Computed values

Cu$_{18}$Ga$_9$GdIn$_8$O$_{36}$ (P-3m1, No. 164); r²SCAN; shear modulus: 45 GPa; Young's modulus: 122 GPa
B$_6$O$_{12}$Te (R-3, No. 148); r²SCAN; net magnetic moment: 0.0 μB/atom
Bi$_7$K$_3$Ni$_6$Sc$_6$Se$_3$SrY$_2$ (R3m, No. 160); r2SCAN+rVV10; volume: 26 Å³/atom
MnCu7 (Fm-3m); r²SCAN; volume: 12 Å³/atom
Na$_4$Se$_4$Sn (101) surface (P-42$_1$c, No. 114); r2SCAN+rVV10; surface energy: 0.3 J/m2
HfAs$_2$O$_7$ (hafnium pyroarsenate) (P2$_1$, No. 4); r²SCAN; volume: 15 Å³/atom
MnCo10Al9 (I4/m); r²SCAN; formation energy: -0.5 eV/atom
β-NaFeO2-type lithium gallium diselenide (010) surface; r2SCAN+rVV10; ionization energy: 6.3 eV
Al$_2$Bi$_2$CaMn$_4$O$_{16}$Pb (Pm, No. 6); r2SCAN+U+rVV10; density: 6.32 g/cm³; energy above competing phases: 34 meV/atom
Be$_8$Cu$_3$Rh$_5$ (110) surface (Pm-3m, No. 221); RPBE; adsorption energy of H by RPBE: -0.50 eV
Nb$_3$Se$_8$W (Cm, No. 8); r2SCAN+rVV10; calculated band gap: 0.0 eV
garnet-type Dy$_3$Ga$_3$O$_{12}$Sc$_2$; r²SCAN; binding energy of a hydrogen-like donor: 35.42 meV; orbital radius of a hydrogen-like donor: 13.6 Å; static permittivity that screens a point charge: 14.9